| crystal | case | theory | structural energy difference relative to the Pbcm form [meV/atom] |
|---|---|---|---|
| β-PbO | initial space group Pca2_1 | optB88-vdW | 0.030 |